Simulation summary

crystal	space group	case	method	frequency below which heat is carried (50%) [cm-1]	frequency below which heat is carried (90%) [cm-1]
BaSrMgBi2	Cmc21	at 300 K	r2SCAN+rVV10	30	75